B3LYP-D4/C-PCM with no outer waters run on aqueous [MoO2(C2O4)(OH)(H2O)]⁻, distorted octahedral, singlet, ligand bound by 2 carboxyl O; ligand, in any protonation state: oxalate finished: d(O–H) of the most positively charged hydrogen = 0.971 Å, E_ZPE = 184.2 kJ/mol, coordination number of the Mo center = 6
B3LYP-D4/C-PCM with no outer waters run on [Si(C2O4)2(OH)2]2- (solvent: water), octahedral, singlet, ligand bound by 4 carboxyl O; ligand, in any protonation state: oxalate finished: d(O–H) of the most positively charged hydrogen = 0.966 Å, E_ZPE = 221.6 kJ/mol, coordination number of the Si center = 6
B3LYP-D4/C-PCM with no outer waters run on aqueous [CrCl3(OH)(H2O)2]⁻, octahedral, quartet finished: d(O–H) of the most positively charged hydrogen = 0.973 Å, E_ZPE = 173.0 kJ/mol, coordination number of the Cr center = 6
B3LYP-D4/C-PCM with no outer waters run on [Ce(SO4)2(OH)(H2O)3]⁻ anion in water, distorted dodecahedral, singlet, ligand bound by 4 sulfuryl O; ligand, in any protonation state: sulfate finished: d(O–H) of the most positively charged hydrogen = 0.971 Å, E_ZPE = 305.9 kJ/mol, coordination number of the Ce center = 8
B3LYP-D4/C-PCM with no outer waters run on aqueous [AuBr3(H2O)], square planar, singlet finished: d(O–H) of the most positively charged hydrogen = 0.977 Å, E_ZPE = 72.2 kJ/mol, coordination number of the Au center = 4
B3LYP-D4/C-PCM with no outer waters run on [CeF5(H2O)2]⁻ anion in water, pentagonal bipyramidal, S = 0 finished: d(O–H) of the most positively charged hydrogen = 0.970 Å, E_ZPE = 140.6 kJ/mol, coordination number of the Ce center = 7
B3LYP-D4/C-PCM with no outer waters run on uncharged aqueous species [Cu(H3SiO4)2(H2O)4], octahedral, doublet, ligand bound by 2 O, protonated at O ×6; ligand, in any protonation state: silicate finished: d(O–H) of the most positively charged hydrogen = 0.971 Å, E_ZPE = 507.2 kJ/mol, coordination number of the Cu center = 6
B3LYP-D4/C-PCM with no outer waters run on uncharged aqueous species [Co(HPO4)(H2O)5], octahedral, quartet, ligand bound by 1 phosphoryl O, protonated at phosphoryl O; ligand, in any protonation state: phosphate (remark: a structure keeps a stray imaginary mode) finished: d(O–H) of the most positively charged hydrogen = 0.971 Å, E_ZPE = 395.4 kJ/mol, coordination number of the Co center = 6
B3LYP-D4/C-PCM with no outer waters run on aqueous [VO3(OH)]²⁻, tetrahedral, singlet finished: d(O–H) of the most positively charged hydrogen = 0.969 Å, E_ZPE = 55.3 kJ/mol, coordination number of the V center = 4
B3LYP-D4/C-PCM with no outer waters run on [Ga(C3H4N2)(H2O)5]3+ in water, octahedral, singlet, ligand bound by 1 ring N, protonated at ring N; ligand, in any protonation state: imidazole finished: d(O–H) of the most positively charged hydrogen = 0.974 Å, E_ZPE = 527.5 kJ/mol, coordination number of the Ga center = 6
B3LYP-D4/C-PCM with no outer waters run on aqueous [Au(C6H4N3)(H2O)], linear, singlet, ligand bound by 1 ring N; ligand, in any protonation state: benzotriazole finished: d(O–H) of the most positively charged hydrogen = 0.974 Å, E_ZPE = 315.9 kJ/mol, coordination number of the Au center = 2
B3LYP-D4/C-PCM with no outer waters run on aqueous [Al(NCS)(H2O)5]²⁺, octahedral, singlet, ligand bound by 1 N; ligand, in any protonation state: thiocyanate finished: d(O–H) of the most positively charged hydrogen = 0.972 Å, E_ZPE = 361.8 kJ/mol, coordination number of the Al center = 6
B3LYP-D4/C-PCM with no outer waters run on aqueous [Co(P2O7)(H2O)4]²⁻, octahedral, quartet, ligand bound by 2 phosphoryl O; ligand, in any protonation state: pyrophosphate finished: d(O–H) of the most positively charged hydrogen = 0.971 Å, E_ZPE = 338.2 kJ/mol, coordination number of the Co center = 6
B3LYP-D4/C-PCM with no outer waters run on [Ru(C4H5NO4)(H2O)3]⁺ in aqueous solution, octahedral, doublet, ligand bound by 1 amine N and 2 carboxyl O; ligand, in any protonation state: iminodiacetate finished: d(O–H) of the most positively charged hydrogen = 0.973 Å, E_ZPE = 470.8 kJ/mol, coordination number of the Ru center = 6
B3LYP-D4/C-PCM with no outer waters run on [Al(C6H8N3O2)(H2O)3]²⁺ complex in water, octahedral, singlet, ligand bound by 1 amine N, 1 carboxyl O and 1 ring N, protonated at ring N; ligand, in any protonation state: L-histidinate finished: d(O–H) of the most positively charged hydrogen = 0.973 Å, E_ZPE = 605.0 kJ/mol, coordination number of the Al center = 6
B3LYP-D4/C-PCM with no outer waters run on [Ru(C6H8N3O2)(H2O)3]²⁺ complex in water, octahedral, doublet, ligand bound by 1 amine N, 1 carboxyl O and 1 ring N, protonated at ring N; ligand, in any protonation state: L-histidinate finished: d(O–H) of the most positively charged hydrogen = 0.973 Å, E_ZPE = 607.1 kJ/mol, coordination number of the Ru center = 6
B3LYP-D4/C-PCM with no outer waters run on uncharged aqueous species [Sn(C3H2O4)(OH)2(H2O)2], octahedral, singlet, ligand bound by 2 carboxyl O; ligand, in any protonation state: malonate finished: d(O–H) of the most positively charged hydrogen = 0.975 Å, E_ZPE = 342.7 kJ/mol, coordination number of the Sn center = 6
B3LYP-D4/C-PCM with no outer waters run on [Co(C2H3N3)(H2O)5]²⁺ complex in water, octahedral, quartet, ligand bound by 1 ring N, protonated at ring N; ligand, in any protonation state: 1,2,4-triazole finished: d(O–H) of the most positively charged hydrogen = 0.971 Å, E_ZPE = 483.6 kJ/mol, coordination number of the Co center = 6
B3LYP-D4/C-PCM with no outer waters run on aqueous [MnF4(H2O)2]⁻, octahedral, quintet finished: d(O–H) of the most positively charged hydrogen = 0.971 Å, E_ZPE = 144.2 kJ/mol, coordination number of the Mn center = 6
B3LYP-D4/C-PCM with no outer waters run on uncharged aqueous species [Cu(C7H4O3)(H2O)4], octahedral, doublet, ligand bound by 1 carboxyl O and 1 phenolic O; ligand, in any protonation state: salicylate finished: d(O–H) of the most positively charged hydrogen = 0.972 Å, E_ZPE = 504.5 kJ/mol, coordination number of the Cu center = 6
B3LYP-D4/C-PCM with no outer waters run on uncharged aqueous species [Cd(SO4)(H2O)5], octahedral, singlet, ligand bound by 1 sulfuryl O; ligand, in any protonation state: sulfate finished: d(O–H) of the most positively charged hydrogen = 0.971 Å, E_ZPE = 362.6 kJ/mol, coordination number of the Cd center = 6
B3LYP-D4/C-PCM with no outer waters run on aqueous [Cu(HO2)(OH)(H2O)3], square pyramidal, doublet, ligand bound by 1 O, protonated at O; ligand, in any protonation state: peroxide finished: d(O–H) of the most positively charged hydrogen = 0.972 Å, E_ZPE = 266.8 kJ/mol, coordination number of the Cu center = 5
B3LYP-D4/C-PCM with no outer waters run on [Cr(NH2OH)(H2O)5]3+ in water, octahedral, quartet, ligand bound by 1 O on N, protonated at amine N; ligand, in any protonation state: hydroxylamine finished: d(O–H) of the most positively charged hydrogen = 0.975 Å, E_ZPE = 449.8 kJ/mol, coordination number of the Cr center = 6
B3LYP-D4/C-PCM with no outer waters run on [Al(NO3)(OH)(H2O)4]⁺ in aqueous solution, octahedral, singlet, ligand bound by 1 O; ligand, in any protonation state: nitrate finished: d(O–H) of the most positively charged hydrogen = 0.973 Å, E_ZPE = 345.1 kJ/mol, coordination number of the Al center = 6